Simulation summary

Within PBEsol, Hf₂Au₃ in P4/nmm is found to have a wavenumber of the lowest-lying optical phonon at the Brillouin zone centre (negative if imaginary) of 43.91 cm⁻¹.
W₂RuNi₂Si₄ in P3m1 was studied in PBEsol, where its wavenumber of the lowest-lying optical phonon at the Brillouin zone centre (negative if imaginary) equals 79.02 cm⁻¹.